Relaxed structures from a DFT study of the gas-phase oxidative addition NbHCp2 + HCl → NbH2Cp2Cl

They can include metastable forms and fragments. Learned potentials proposed many of the starting structures.

The reactants' complex (10 C, 1 Cl, 12 H and 1 Nb atoms, triplet), relaxed in ωB97X-D3(BJ):
24
pbc="F F F"
Nb 0.021 0.163 -0.173
C 0.102 2.352 0.785
H -0.027 3.246 0.175
C 1.338 1.714 1.087
H 2.32 2.031 0.741
C 1.078 0.595 1.924
H 1.824 -0.094 2.319
C -0.328 0.529 2.13
H -0.851 -0.213 2.732
C -0.931 1.616 1.428
H -1.995 1.85 1.403
C -1.305 -1.787 -0.199
H -1.58 -2.28 0.734
C -0.156 -2.073 -0.986
H 0.617 -2.807 -0.76
C -0.186 -1.213 -2.119
H 0.559 -1.185 -2.913
C -1.355 -0.406 -2.046
H -1.666 0.341 -2.775
C -2.045 -0.756 -0.852
H -2.984 -0.325 -0.507
H 1.486 0.483 -1.161
Cl 3.526 -1.296 -0.296
H 2.538 -0.487 -0.67
